compound, space group, system, theory, remark, density of states within about 0.4 eV of the Fermi level [states/eV per atom]
TaMo4S10, Cm, -, rev-vdW-DF2, -, 0.233
Au2InSb, #6, -, PBEsol, -, 0.404
B2 nickel monoaluminide, #221, -, MS1, -, 0.439
NbGeTe4, -, "neutral V_Te (next to 2 Nb and 3 Te) in a sheet, 36-atom cell", rMS-RPBEl, "doubtful: the cells may differ in a second way, such as a distortion that only some of them made, so their differences needn't come from the stated change", 0.406
Ba3LaAg4, P4/mmm, "neutral Ba-on-La antisite, 32-atom cell", HSEsol, -, 0.733
W5Mo5Ge6, P1, -, PBEsol, -, 0.641
BaCaIr2N2, #115, -, HSE06, -, 0.209
Ti3Nb3C2N4, #6, -, BEEF-vdW, -, 0.403
ScPt2Zn, #139, "neutral V_Zn, 32-atom cell", PBEsol, -, 0.320
Sr2Pt4Zn3Ga, C222, -, HSE06, -, 0.280
PdHgRh2O6, #65, "Cl_O (2-fold site), 1 in 18", rMS-RPBEl, -, 0.599
PtPd3In4, #146, "Cu_Pd, 1 in 12", HSE06, doubtful, 0.172